gas-phase dissociation Ir(MeCp)(C4H6) → Ir(C4H6) + MeCp, ligand: butadiene
functional: B2GP-PLYP-D3(BJ)//ωB97X-D3(BJ)
remark: not checked against measurements
bond dissociation energy (BDE) at 0 K: 5.75 eV

unimolecular decomposition of GeF3Cl(g) to GeF2Cl(g) and F(g)
functional: PBE0-D3(BJ)//ωB97X-D3(BJ)
remark: not checked against measurements
bond dissociation energy (BDE) at 0 K: 5.04 eV

the gas-phase dissociation Cu(allyl)2 → Cu(allyl) + allyl
functional: ωB97M-V//ωB97X-D3(BJ)
remark: not checked against measurements
bond dissociation energy (BDE) at 0 K: 1.39 eV

gas-phase dissociation MoMe → Mo + CH3
functional: CCSD(T)//ωB97X-D3(BJ)
remark: not checked against measurements
bond dissociation energy (BDE) at 0 K: 2.03 eV

gas-phase dissociation Ir(C5Me5)(C2H4) → Ir(C5Me5) + C2H4
functional: r2SCAN-D4//ωB97X-D3(BJ)
remark: not checked against measurements; a ground state's spin is unsure
bond dissociation energy (BDE) at 0 K: 2.99 eV

gas-phase dissociation CoCp → Co + Cp
functional: r2SCAN-D4//ωB97X-D3(BJ)
remark: not checked against measurements
bond dissociation energy (BDE) at 0 K: 2.87 eV

unimolecular decomposition of TeCl3(g) to TeCl2(g) and Cl(g)
functional: ωB97M-V//ωB97X-D3(BJ)
remark: not checked against measurements
bond dissociation energy (BDE) at 0 K: 1.54 eV

gas-phase dissociation Ru(allyl)I(CO) → RuI(CO) + allyl
functional: ωB97M-V//ωB97X-D3(BJ)
remark: not checked against measurements; a ground state's spin is unsure
bond dissociation energy (BDE) at 0 K: 3.16 eV

unimolecular decomposition of POI(g) to PI(g) and O(g)
functional: r2SCAN-D4//ωB97X-D3(BJ)
remark: not checked against measurements
bond dissociation energy (BDE) at 0 K: 6.22 eV

the gas-phase dissociation BH2(CF3) → BH2 + CF3
functional: CCSD(T)//ωB97X-D3(BJ)
remark: not checked against measurements
bond dissociation energy (BDE) at 0 K: 4.42 eV

unimolecular gas-phase decomposition of C2HF3 to CF2 + CHF, parent molecule: trifluoroethylene
functional: r2SCAN-D4//ωB97X-D3(BJ)
remark: not checked against measurements
bond dissociation energy (BDE) at 0 K: 4.83 eV

gas-phase dissociation GeCpMe3 → GeMe3 + Cp
functional: r2SCAN-D4//ωB97X-D3(BJ)
remark: not checked against measurements
bond dissociation energy (BDE) at 0 K: 2.57 eV

gas-phase dissociation nBuSH → nBu + SH, parent molecule: 1-butanethiol
functional: CCSD(T)//ωB97X-D3(BJ)
remark: not checked against measurements
bond dissociation energy (BDE) at 0 K: 3.12 eV

gas-phase dissociation TiCpF3 → TiCpF2 + F
functional: B2GP-PLYP-D3(BJ)//ωB97X-D3(BJ)
remark: not checked against measurements
bond dissociation energy (BDE) at 0 K: 5.38 eV

unimolecular gas-phase decomposition of Co(SiCl3)(CO)2 to Co(CO)2 + SiCl3
functional: ωB97M-V//ωB97X-D3(BJ)
remark: not checked against measurements; the double hybrid and the other functionals disagree; a ground state's spin is unsure
bond dissociation energy (BDE) at 0 K: 2.31 eV

gas-phase dissociation AsH(vinyl) → AsH + C2H3
functional: r2SCAN-D4//ωB97X-D3(BJ)
remark: not checked against measurements
bond dissociation energy (BDE) at 0 K: 2.93 eV

the gas-phase dissociation CHBr3 → CHBr2 + Br
functional: CCSD(T)//ωB97X-D3(BJ)
remark: not checked against measurements
bond dissociation energy (BDE) at 0 K: 2.52 eV

gas-phase dissociation SnMe3(NMe2) → SnMe2(NMe2) + CH3
functional: PBE0-D3(BJ)//ωB97X-D3(BJ)
remark: not checked against measurements
bond dissociation energy (BDE) at 0 K: 2.69 eV

the gas-phase dissociation iPr-fmd → (CH3)2CHNCHNC(CH3)2 + H, parent molecule: the neutral radical of the N,N'-diisopropylformamidinato ligand
functional: PBE0-D3(BJ)//ωB97X-D3(BJ)
remark: not checked against measurements
bond dissociation energy (BDE) at 0 K: 1.48 eV

the gas-phase dissociation BMe(NH2) → BMe + NH2
functional: ωB97M-V//ωB97X-D3(BJ)
remark: not checked against measurements
bond dissociation energy (BDE) at 0 K: 4.49 eV

unimolecular gas-phase decomposition of Ru(O2CH)3 to Ru(O2CH)2 + O2CH
functional: r2SCAN-D4//ωB97X-D3(BJ)
remark: not checked against measurements
bond dissociation energy (BDE) at 0 K: 3.31 eV

gas-phase dissociation GeH(OMe)3 → GeH(OMe)2 + OCH3
functional: ωB97M-V//ωB97X-D3(BJ)
remark: not checked against measurements
bond dissociation energy (BDE) at 0 K: 3.82 eV

the gas-phase dissociation SiF3(SH) → SiF2(SH) + F
functional: ωB97M-V//ωB97X-D3(BJ)
remark: not checked against measurements
bond dissociation energy (BDE) at 0 K: 6.87 eV

unimolecular decomposition of RuOCl3(g) to RuCl3(g) and O(g)
functional: CCSD(T)//ωB97X-D3(BJ)
remark: not checked against measurements; some of this molecule's thresholds have a large triples correction
bond dissociation energy (BDE) at 0 K: 4.25 eV

gas-phase dissociation Ta(NtBu)Cl3 → TaCl3 + NtBu
functional: PBE0-D3(BJ)//ωB97X-D3(BJ)
remark: not checked against measurements; a ground state's spin is unsure
bond dissociation energy (BDE) at 0 K: 6.17 eV

unimolecular decomposition of AuCl(PH3)(g) to Au(PH3)(g) and Cl(g)
functional: PBE0-D3(BJ)//ωB97X-D3(BJ)
remark: not checked against measurements
bond dissociation energy (BDE) at 0 K: 4.43 eV

gas-phase dissociation Zr(NMe2)2 → Zr(NMe2) + NMe2
functional: r2SCAN-D4//ωB97X-D3(BJ)
remark: not checked against measurements; a ground state's spin is unsure
bond dissociation energy (BDE) at 0 K: 3.83 eV

unimolecular decomposition of SnCl3(NCO)(g) to SnCl2(NCO)(g) and Cl(g)
functional: ωB97M-V//ωB97X-D3(BJ)
remark: not checked against measurements
bond dissociation energy (BDE) at 0 K: 3.60 eV

the gas-phase dissociation GeH2(SMe2) → GeH2 + Me2S
functional: ωB97M-V//ωB97X-D3(BJ)
remark: not checked against measurements
bond dissociation energy (BDE) at 0 K: 0.93 eV

gas-phase dissociation MeNH2 → NHMe + H, parent molecule: methylamine
functional: B2GP-PLYP-D3(BJ)//ωB97X-D3(BJ)
remark: not checked against measurements
bond dissociation energy (BDE) at 0 K: 4.12 eV

gas-phase dissociation AlCl3(NCMe) → AlCl3 + MeCN, NCMe: acetonitrile
functional: CCSD(T)//ωB97X-D3(BJ)
remark: not checked against measurements
bond dissociation energy (BDE) at 0 K: 1.22 eV

gas-phase dissociation Hacac → CH3CCHC(O)CH3 + OH, parent molecule: acetylacetone (enol)
functional: CCSD(T)//ωB97X-D3(BJ)
remark: not checked against measurements
bond dissociation energy (BDE) at 0 K: 5.08 eV